When Rh<sub>6</sub>SnPb intermetallic in Cmmm is calculated with MS2 (remark: doubtful: it includes the strain energy of another functional's geometry), the energy of mixing from Rh3Sn and Rh3Pb in the I4/mmm structure is 1.378 meV/atom.